Simulation summary

crystal, symmetry, case, lab value, method, remark, electron effective mass [electron masses]
Hf3N2O3, Cmcm, -1.5% [100] uniaxial strain, -, GGA-PBEsol, -, 0.86
Hf2TiO6, I4/mmm, under 4 GPa, -, r²SCAN, doubtful, 1.97
rutile-type zinc difluoride, -, +1.5% [001] uniaxial strain, -, GGA-PBE, -, 0.43
NaTlO, P63mc, -, -, r²SCAN, -, 0.29
niobium(V) oxychloride, P42/mnm, under 1.5 GPa, -, r2SCAN+D3(BJ), -, 1.05
Al4Se3S, P3m1, -, -, rSCAN, -, 0.71
β-silicon nitride, -, +1.2% [1-100] uniaxial strain, "Si3N4 (amorphous): electron mass = 0.5 m_e (film, approximate value)", GFN1-xTB (tight binding), -, 1.26
Mg2ZrHfS6, R3, -, -, GGA-PBE, -, 0.99